Calculated properties

Sn$_{4}$Zn$_{4}$La$_{3}$ [Immm] | DFT (r2SCAN) | imaginary dielectric function ε$_{2}$ (interband only) at 0.5 eV: 27 | imaginary dielectric function ε$_{2}$ (interband only) at 0.75 eV: 30 | imaginary dielectric function ε$_{2}$ (interband only) at 1 eV: 31 | imaginary dielectric function ε$_{2}$ (interband only) at 1.25 eV: 27 | imaginary dielectric function ε$_{2}$ (interband only) at 1.5 eV: 24 | imaginary dielectric function ε$_{2}$ (interband only) at 2 eV: 19
Zn$_{5}$Mn$_{3}$ [Cmmm] | DFT (r2SCAN) | unscreened Drude plasma frequency ħω_p: 4.23 eV | minimum unscreened plasma energy over polarizations: 3.49 eV | lowest volume plasmon energy E$_{p}$: 13.81 eV | negative of the ratio of the real to the imaginary part of the permittivity at 633 nm: 0.26 | solar absorptance of an opaque sample: 39 % | T$_{vis}$ of a 10 nm film: 21 %
La2SnTe [C2/c] | r²SCAN+rVV10 | density of states at the Fermi energy including spin-orbit interaction: 0.18 per eV per atom
WNb$_{3}$Ta$_{4}$ [P4/mmm] | DFT (r2SCAN) | stiffness coefficient c$_{11}$: 287 GPa | stiffness coefficient c$_{12}$: 166 GPa | stiffness coefficient c$_{13}$: 158 GPa | stiffness coefficient c$_{33}$: 283 GPa | stiffness coefficient c$_{44}$: 50.2 GPa | stiffness coefficient c$_{66}$: 40.2 GPa